Computed values

According to LDA, AuMgSb (F4̄3m, #216) has a density of states N(E) averaged over approximately E_F ± 0.2 eV of 0.189 states/eV per atom and an average Fermi velocity of 7.175 10⁵ m/s.

According to PBEsol, Y4ZnAl3 (P4/mmm) has a density of states N(E) averaged over approximately E_F ± 0.2 eV of 0.484 states/eV per atom.

According to HSE06, the (101̄0) surface of Hf₂N (P3̄m1, #164) (13.9 Å film) has a density of states N(E) averaged over approximately E_F ± 0.2 eV of 0.644 states/eV per atom.

According to HSE06, a film, in (001) orientation, of Pd₂Ta (about 12 Å thick, with Ni for the outermost Pd) has a density of states N(E) averaged over approximately E_F ± 0.2 eV of 0.462 states/eV per atom.

At the r2SCAN level, the (110) surface of Ca₈Sr₄Ba (C2/m, #12) (5.2 Å film) shows a density of states N(E) averaged over approximately E_F ± 0.2 eV of 1.344 states/eV per atom.

At the rev-vdW-DF2 level, a film, in (110) orientation, of Zn₂Ag₈Sc (about 8 Å thick (on the ordered crystal's own axes)) shows a density of states N(E) averaged over approximately E_F ± 0.2 eV of 0.448 states/eV per atom.

According to v2-sregTM, the (101) surface of La₂Sb (P4/nmm, #129) (8.2 Å film) has a density of states N(E) averaged over approximately E_F ± 0.2 eV of 1.313 states/eV per atom.

According to r2SCAN, the (100) surface of Pd₃Pt (I4/mmm, #139) (3.9 Å film) has a density of states N(E) averaged over approximately E_F ± 0.2 eV of 1.882 states/eV per atom.

At the PBEsol level, the (100) surface of CoUAs₂ (P4/nmm, #129) (7.8 Å film) shows a density of states N(E) averaged over approximately E_F ± 0.2 eV of 1.700 states/eV per atom, a near-E_F spin polarization of 56.75 % and a largest local spin magnetic moment μ_spin of 1.411 Bohr magnetons.

According to MS-PBEl, Sn₄Rh (Ccce, #68) has a density of states N(E) averaged over approximately E_F ± 0.2 eV of 0.343 states/eV per atom.

According to vdW-DF2, the (101̄0) surface of GaInNi₄Zr₂ (P3̄m1, #164) (10.8 Å film) has a density of states N(E) averaged over approximately E_F ± 0.2 eV of 0.745 states/eV per atom.

According to HSEsol+SOC, Sn₄Ni₂Co (C2/m, #12) has a density of states N(E) averaged over approximately E_F ± 0.2 eV of 0.370 states/eV per atom.

According to r2SCAN, the (100) surface of AgRaLiAs₂ (I4̄m2, #119) (6.9 Å film) has a density of states N(E) averaged over approximately E_F ± 0.2 eV of 0.240 states/eV per atom.

At the HSE06 level, TcSr₂O₄ (I4/mmm, #139) shows a density of states N(E) averaged over approximately E_F ± 0.2 eV of 0.184 states/eV per atom.

According to optPBE-vdW, the (111) surface of TbB6 (Pm-3m) (9.4 Å film) has a density of states N(E) averaged over approximately E_F ± 0.2 eV of 1.085 states/eV per atom, a near-E_F spin polarization of -92.80 % and a largest local spin magnetic moment μ_spin of 5.607 Bohr magnetons.

According to HSE06, the (110) surface of SrMgGe3 (Cmcm) (8.5 Å film) has a density of states N(E) averaged over approximately E_F ± 0.2 eV of 0.228 states/eV per atom.

According to HSE06, a (001) film of V4Pd5 (about 7 Å thick) has a density of states N(E) averaged over approximately E_F ± 0.2 eV of 0.544 states/eV per atom.

At the r2SCAN level, the (010) surface of PtNiCu2Al6 (Cm) (8.3 Å film) shows a density of states N(E) averaged over approximately E_F ± 0.2 eV of 0.307 states/eV per atom.

According to PBEsol, Pd₃NbZr₄ (P4/mmm, #123) has a density of states N(E) averaged over approximately E_F ± 0.2 eV of 1.116 states/eV per atom.

According to LDA, the (112̄0) surface of BiCa₂S (R3̄m, #166) (8.0 Å film) (remark: doubtful) has a density of states N(E) averaged over approximately E_F ± 0.2 eV of 0.331 states/eV per atom.

According to HSE06, the (101) surface of ThCuPO (P4/nmm) (10.5 Å film) has a density of states N(E) averaged over approximately E_F ± 0.2 eV of 0.038 states/eV per atom.

At the PBEsol level, RhCo (P2/m) shows a density of states N(E) averaged over approximately E_F ± 0.2 eV of 1.513 states/eV per atom, a near-E_F spin polarization of -9.86 % and a largest local spin magnetic moment μ_spin of 1.631 Bohr magnetons.

At the WC level, the (100) surface of Pd₃W (I4/mmm, #139) (7.7 Å film) shows a density of states N(E) averaged over approximately E_F ± 0.2 eV of 0.785 states/eV per atom.

According to optB88-vdW, the (101̄0) surface of SnAg₂La (P6₃/mmc, #194) (12.4 Å film) has a density of states N(E) averaged over approximately E_F ± 0.2 eV of 0.612 states/eV per atom.

At the r2SCAN level, FeMnTa₂ (P4/mmm, #123) shows a density of states N(E) averaged over approximately E_F ± 0.2 eV of 0.579 states/eV per atom, an average Fermi velocity of 3.702 10⁵ m/s, a near-E_F spin polarization of 59.76 % and a largest local spin magnetic moment μ_spin of 1.511 Bohr magnetons.

According to PBEsol, the (010) surface of La2CuSn6 (Amm2) (6.7 Å film) (remark: doubtful) has a density of states N(E) averaged over approximately E_F ± 0.2 eV of 0.583 states/eV per atom.

According to mBEEF, NiPtF₂ (R3̄m, #166) has a density of states N(E) averaged over approximately E_F ± 0.2 eV of 0.525 states/eV per atom, an average Fermi velocity of 3.922 10⁵ m/s, a near-E_F spin polarization of -0.07 % and a largest local spin magnetic moment μ_spin of 1.712 Bohr magnetons.

According to r²SCAN+rVV10, the (101) surface of MgPd5Ag4 (P4/mmm) (9.3 Å film) has a density of states N(E) averaged over approximately E_F ± 0.2 eV of 0.319 states/eV per atom.

According to PBEsol+SOC, RuMnNbTi (F4̄3m, #216) has a density of states N(E) averaged over approximately E_F ± 0.2 eV of 0.329 states/eV per atom.

According to r2SCAN, the (110) surface of AlMoTi₂ (P4/mmm, #123) (13.7 Å film) has a density of states N(E) averaged over approximately E_F ± 0.2 eV of 0.893 states/eV per atom.

At the HSE06 level, the (101) surface of InRu₄Sc₅ (P4/mmm, #123) (6.3 Å film) (remark: doubtful) shows a density of states N(E) averaged over approximately E_F ± 0.2 eV of 0.445 states/eV per atom.

According to PBEsol, the (110) surface of Cu₂Mg₂Ca (Cmc2₁, #36) (8.1 Å film) has a density of states N(E) averaged over approximately E_F ± 0.2 eV of 0.565 states/eV per atom.